Q: What does harmonic transition-state theory on rev-vdW-DF2 give for the reaction Ru(CH3)(CO)2* → Ru(CO)2* + CH3* on Ru(0001) (remark: this method missed its lab check on barriers; a ligand is bound by another atom than usual)?
A: The log10 of the forward rate constant in s⁻¹ at 200 °C is 8.8, the log10 of the forward rate constant in s⁻¹ at 300 °C is 9.3, the log10 of the forward rate constant in s⁻¹ at 400 °C is 9.6 and the log10(k_rev/s⁻¹) at 300 °C, per site at unit coverages is 6.3.

Q: What does harmonic transition-state theory on RPBE//rev-vdW-DF2 give for the N2H4* → 2 NH2* step on Ir(111) bearing an adlayer of 7.8 CO/nm² (surface cell area 1.03 nm²) (remark: the layer rearranges into a higher form than its reference, and a lower one may exist; the saddle is mainly another motion than the bond's breaking)?
A: The log10 of the forward rate constant in s⁻¹ at 200 °C is 7.9, the log10 of the forward rate constant in s⁻¹ at 300 °C is 9.0, the log10 of the forward rate constant in s⁻¹ at 400 °C is 9.8 and the log10(k_rev/s⁻¹) at 300 °C, per site at unit coverages is 2.0.

Q: What does r2SCAN+rVV10 give for an O atom (in C6H14O3V; bonded to V) of the adsorbed product of the step O-H* + VO(OiPr)3 → O-VO(OiPr)2* + iPrOH on hydroxylated monoclinic HfO2(-111), with 2.3 terminal OH and 2.3 bridging OH per nm² (coverage 0.76 per nm²) (remark: the product may have lower forms)?
A: The bond length d(O-V) is 1.59 Å and the height relative to the topmost heavy atom of the surface before adsorption is 2.3 Å.

Task: estimate the r2SCAN ΔSCF on r2SCAN+rVV10 geometries result for a surface Si atom (bonded to 3 Ge, and to C of the adsorbate; 0.4 Å below the adsorbate-free surface's top heavy atom) beside reacted AlMe2(OiPr) (split into C4H10AlO (on Ge and Si) and CH3 (on Si)) on bare Si0.5Ge0.5(100) in the p(2×2) buckled-dimer reconstruction (θ = 0.82 nm⁻²) (remark: its lab check passed, but had no case like this; one random arrangement of the alloy; other products may be lower).
Answer: EB(Si 2p3/2) (adsorbate-free surface E_vac = 0, calibrated to one experimental line) 104.41 eV, ΔBE(Si 2p3/2) vs. the substrate peak 0.20 eV, initial-state term of ΔEB(Si 2p3/2) relative to the substrate line 0.03 eV and Si 2p3/2 final-state shift vs. the substrate line 0.17 eV

Task: estimate the one-shot HSE06 on r2SCAN+rVV10 orbitals and geometries result for a (0001) slab in vacuum with 7 cation layers cleaved from bulk wurtzite ZnO (space group P6_3mc) (2×2 cell of 36 Å², terminated by 2 OH⁻ (positive face) and 2 H⁺ (negative face), with 1 Zn replaced by Be in the surface cation layer at the negative face) (remark: not checked against measurements; sensitive to the arrangement of H; the k-mesh can miss a band edge).
Answer: ionization energy (IE) of the surface toward which the polarization points 5.31 eV, ionization potential (IP) of the negative polar face 5.67 eV, electron affinity of the positive polar surface 2.66 eV, electron affinity of the negative polar surface 3.02 eV and theoretical bandgap (counting any surface states) 2.6 eV

Task: estimate the PBEsol ΔSCF on r2SCAN+rVV10 geometries result for a C atom (bonded to 3 H and N; one of 6 alike) of intact adsorbed Al(NMe2)3 on bare Mo(110) slab (θ = 0.89 nm⁻²) (remark: not checked against measurements).
Answer: core-level C 1s binding-energy shift (relative to C bonded to 3 H and N in gaseous Al(NMe2)3, after adding the adsorbate-free surface's work function) -0.74 eV

Q: What does binary-encounter-Bethe (BEB) theory on G0W0 levels//ωB97X-D3(BJ) give for gaseous WHF3 (name: trifluorohydridotungsten) (remark: not checked against measurements)?
A: The total ionisation cross section σ_ion for 70 eV electrons is 8.52 Å², the total ionisation cross section σ_ion for 100 eV electrons is 8.83 Å², the total ionisation cross section σ_ion for 200 eV electrons is 7.78 Å², the total ionisation cross section σ_ion for 500 eV electrons is 5.00 Å² and the total ionisation cross section σ_ion for 1000 eV electrons is 3.15 Å².

Q: What does DFT (PBEsol) give for Ti diffusion along the coincidence interface of Ru(0001) with Si-terminated 3C-SiC(111) (near-coincidence 4:3 cell, rotated through 30°, SiC layer under 1.4% and 1.4% in-plane strain) (remark: the same calculation in r2SCAN missed its lab check; an idealized interface)?
A: The Em of the substitutional Ti–Ru vacancy pair along [2-1-10] is 2.52 eV, the Em of the substitutional Ti–Ru vacancy pair along [01-10] is 2.52 eV, the diffusion barrier of the Ti interstitial or interstitialcy along [2-1-10] is 1.80 eV and the diffusion barrier of the Ti interstitial or interstitialcy along [01-10] is 1.80 eV.

Q: What does PBE0-D3(BJ)/SMD//B3LYP-D4 give for the aqueous Si(OSiH3)F2-OSiH3 + H3PO4 reaction (Si–O cleavage, SiO2 cluster model) (microsolvated by 4 extra waters, 1 mol/L etchant, associative route) (remark: this method missed its lab check; the change with temperature is unreliable)?
A: The common logarithm of the transition-state theory (TST) rate per bond per second in 1 molar etchant at 80 °C is 2.8 and the common logarithm of the transition-state theory (TST) rate per bond per second in 1 molar etchant at 160 °C is 2.7.

Task: estimate the r2SCAN on HSE06 geometries result for an Al atom occupying a Ge lattice site (AlGe) in alpha-quartz germanium dioxide (charge 0, spin 1/2, about C1 symmetry, nucleus: Ge with 4 O at 1.73 to 1.75 Å, 3.71 Å from the atom with the most spin) (remark: HSE06, which gave the structure, may spread the hole too far; the isotropic part lacks core polarization).
Answer: ⁷³Ge isotropic HF parameter a 0.92 MHz and anisotropic ⁷³Ge hyperfine coupling constant b (A∥ = a + 2b) -0.05 MHz

Q: What does DD-RSH-CAM give for an Ag atom occupying an As lattice site (AgAs) in monoclinic arsenic triselenide (space group #14) (occupying 4e with 3 Se neighbours at an average 2.42 Å)?
A: The Ag–Se nearest-neighbour bond length for charge +2 is 2.63 Å, the distance of the Ag atom from the lattice site, charge +2 is 2.05 Å, the Ag–Se nearest-neighbour bond length for charge 0 is 2.64 Å, the distance of the Ag atom from the lattice site, charge 0 is 1.12 Å, the Ag–Se nearest-neighbour bond length for charge -2 is 2.60 Å and the distance of the Ag atom from the lattice site, charge -2 is 0.15 Å.

Q: What does DFT (r2SCAN) give for an O atom (bonded to 3 Ga; 2.83 Å from the defect) at an O vacancy with one H 2.3 Å away (charge -1; as H on metal; the missing O was bonded to 2 Ga and 1 Zn; the metals nearest to the vacant site are Zn at 1.2 Å, Ga at 1.7 Å, Ga at 2.5 Å, Ga at 3.0 Å and Ga at 3.1 Å) in amorphous Ga-Zn-O with Ga:Zn = 2:1 (remark: not checked against measurements; a learned potential made the glass; metals trap two of the electrons; without the cell's charged background, about 0.2 eV higher per unit of positive charge; with the core hole its sign may differ)?
A: The ΔEB(O 1s, initial state) with respect to the pristine-film O average is 0.64 eV and the initial-state ΔBE(O 1s) vs. the same atom without the defect is 0.10 eV.

Task: estimate the r2SCAN+rVV10 result for the band of the C-N stretch of N bonded to C and Mo (mixed with the rock of CH3 bonded to C; skeletal bend at C bonded to three C and N; the 2nd highest in wavenumber of 3 such; one mode per cell) at the reacting site after the step Si-H* + Mo(NtBu)2(NMe2)2 → Si-Mo(NtBu)2(NMe2)* + HNMe2 on H-passivated Si(100)-2×1 surface made up of H–Si–Si–H dimers (cell area 1.2 nm²) (remark: not checked against measurements; the product may have lower forms).
Answer: surface-normal component of the infrared intensity per cell 0.0 km/mol

Q: What does ωB97M-V//ωB97X-D3(BJ) give for the gas-phase ligand exchange Ir(acac)3 + AlH3 → IrH(acac)2 + AlH2(acac) (acac: acetylacetonate)?
A: The κ_Eckart (highest TS, 100 °C) is 1, the κ_Eckart (highest TS, 200 °C) is 1, the κ_Eckart (highest TS, 300 °C) is 1 and the κ_Eckart (highest TS, 400 °C) is 1.

Task: estimate the r2SCAN+rVV10 on rev-vdW-DF2 geometries result for an ordered monolayer of the alcohol C10H5F17O (R-OH → RO* + H*, R = 1H,1H,2H,2H-perfluorodecyl, H* on a surface anion) on bare monoclinic ZrO2(001) (3.73 molecules per nm², 1 per cell) (remark: this kind of calculation missed its lab check; such changes were mostly too negative; the surface may rebuild to a lower form).
Answer: WF shift vs. uncoated substrate (flat-band vacuum-level step) 0.76 eV

Q: What does DFT (r2SCAN) give for Na solute in tantalum hemicarbide (Ta2C) (space group #164) (rich limits from the elemental reference phases or the onset of spontaneous vacancy formation, neglecting secondary compound phases) (remark: not checked against measurements)?
A: The activation energy for interstitial diffusion at equilibrium under Ta-rich conditions, referenced to the most stable site is 5.84 eV and the activation energy for interstitial diffusion at equilibrium under C-rich conditions, referenced to the most stable site is 6.94 eV.

Task: estimate the RPBE//rev-vdW-DF2 result for Co(CH2CHCH2)(CO)3 on Si-terminated CoSi2(111) with 6.1 Co atoms per nm² preadsorbed (surface cell area 1.49 nm²) (remark: the same calculation in rev-vdW-DF2 missed its lab check on clean surfaces; a bond is so stretched that an adsorbate may be little more than its pieces; it binds differently on the clean surface).
Answer: ΔE_ads relative to the clean surface (positive = weaker adsorption) -1.34 eV

Q: What does PBE0-D3(BJ)/SMD//B3LYP-D4 with no outer waters give for the aqueous conversion of [Ba(HO2)(OH)(H2O)6] (distorted square antiprismatic, singlet, ligand bound by 1 OH, protonated at coordinated O) to [Ba(HO2)(OH)(H2O)4] (capped trigonal prismatic, singlet, ligand bound by 1 O and 1 OH, protonated at coordinated O) (balanced by liquid water; ligand, in any protonation state: peroxide) (remark: not checked against measurements)?
A: The standard Gibbs energy change at 25 °C is -4.1 kJ mol⁻¹.

Q: What does LAK with a full core hole on r2SCAN geometries give for an O atom (neighbours Ga at 1.90 Å (which has 4 O), Zn at 2.01 Å (4 O), In at 2.08 Å (5 O), Zn at 2.18 Å (5 O)) in non-crystalline In–Ga–Zn oxide with [In]:[Ga]:[Zn] = 5:1:6 (no defects, quench #5, broadening = 1 eV, energy calibrated to expt. ZnO peak) (remark: such values missed their lab check; a learned potential made the glass)?
A: The leading-edge position of the O K-edge XAS at σ_abs = 0.25 Mb is 532.01 eV, the normalized first moment of the O K-edge XAS spectrum over 528–548 eV is 538.41 eV, the energy of the 1st of 2 peaks in the oxygen K-edge X-ray absorption spectrum is 535.0 eV and the O K-edge XAS peak position (peak 2 of 2) is 540.3 eV.

Task: estimate the r2SCAN on r2SCAN+rVV10 geometries result for the reaction Ge-Se + H2S → Ge-SH + H-Se of one molecule with one Ge-Se bond in amorphous GeSe2 (mean over 3 typical bonds) (remark: barely checked against measurements; a learned potential made the glass; probably about 0.2 eV too low, to judge by coupled cluster on molecules).
Answer: activation energy relative to the molecule's lowest-energy state next to the bond 0.68 eV

Task: estimate the HISS result for a Ni atom occupying a Ti lattice site (NiTi) in anatase titanium dioxide (net magnetization 1 μB (q = -1), 2 μB (q = -2)).
Answer: configuration coordinate displacement ΔQ for the -1/-2 transition 2.00 amu^½ Å and maximum displacement of any atom between the q = -1 and q = -2 geometries 0.25 Å

Q: What does DFT (r2SCAN) give for a regular As-As bond with added H near the interface of Al2O3 on As-terminated GaAs(001) (1.0 Å into the GaAs from interface 1, the upper As-terminated (001) face of GaAs against Al2O3) (remark: one site in one model; this method missed its lab check)?
A: The relaxed As-H bond length, charge -1 is 1.521 Å, the arsenic–hydrogen harmonic stretching wavenumber, charge state -1 is 2116 cm-1, the As-H stretch wavenumber with anharmonic correction, charge -1 is 2015 cm-1, the harmonic ν(As-D) at q = -1 is 1507 cm-1 and the anharmonic As-D stretch wavenumber at charge state -1 is 1456 cm-1.

Q: What does r2SCAN ΔSCF on HSE06 geometries give for an N atom (bonded to 3 Si at 1.71 to 1.76 Å; 6.6 Å from the defect's centre; 2.9 Å into the amorphous Si3N4 from the interface) at interstitial O (charge -2; 0.8 Å into the amorphous SiO2 from the interface) in a stack of SiO2 on Si3N4 (remark: atoms' shifts narrowly missed their lab check; one small model of the interface; atoms move off their sites; not converged with the cell's size)?
A: The change in the same atom's N 1s binding energy on introducing the defect is -0.73 eV.

Task: estimate the LAK ΔSCF on r2SCAN geometries result for an Al atom (bonded to 4 O at 1.75 to 1.91 Å and 1 F at 1.81 Å; bonded to the added F; 3.0 Å into the amorphous Al2O3 from the electrode's outer plane) at F on O's site (1.8 Å into the amorphous Al2O3 from the electrode's outer plane) in a stack of amorphous Al2O3 layer between (110)-oriented tungsten electrodes with an additional 6.2 oxygen atoms per square nanometre (remark: atoms' shifts narrowly missed their lab check; one small model of the interface; the stack has a lower, rebuilt form; includes a wider rearrangement of the stack; atoms move off their sites; the frozen core made Al's shifts 12% off in test molecules).
Answer: change in the same atom's Al 2p binding energy on introducing the defect 0.05 eV